Computed values

formula, system, functional, QTAIM charge of the reacting W atom at the transition state [e], QTAIM charge of the reacting C atom at the transition state [e], QTAIM charge of the reacting H atom at the transition state [e]
bare W(110) surface, "reaction HfCp(NMe2)3 → C11H22HfN3* + H* (by C-H scission; HfCp(NMe2)3 = (cyclopentadienyl)tris(dimethylamido)hafnium) at a full inhibitor layer of pyrrole (bound by pyrrole → C4H4N* + ½ H2; 4.7 per nm²), simulation cell cross-section 1.48 nm²", r2SCAN+rVV10, 0.48, 0.50, -0.23